Calculated properties

When Mn2AlHfSiN5 (space group No. 4) is calculated with DFT-r2SCAN, the shear modulus is 72 GPa and the Young's modulus is 189 GPa.

When PbSnGeTe3 (space group Cm) is calculated with r²SCAN+rVV10, the shear modulus is 17 GPa and the Young's modulus is 44 GPa.